Calculated properties

r²SCAN+SOC run on fluorite-type PtAl2 (space group Fm-3m), (311) surface, 3.6 Å film finished: near-Fermi-level density of states (DOS, window half-width ≈ 0.2 eV) = 0.663 states/eV per atom
DFT-LDA run on Ni2BiS (space group Pmma), sheet, 1 layer finished: near-Fermi-level density of states (DOS, window half-width ≈ 0.2 eV) = 0.554 states/eV per atom
DFT (PBEsol) run on TaWMo2 (space group Imm2), (010) surface, 4.5 Å film finished: near-Fermi-level density of states (DOS, window half-width ≈ 0.2 eV) = 1.341 states/eV per atom
HSE06 hybrid DFT run on tetragonal FeMnBaP2(100) surface (space group I-4m2, No. 119), 5.7 Å film finished: near-Fermi-level density of states (DOS, window half-width ≈ 0.2 eV) = 0.195 states/eV per atom, spin polarisation near the Fermi level = 45.41 %, maximum site-projected spin moment = 3.722 Bohr magnetons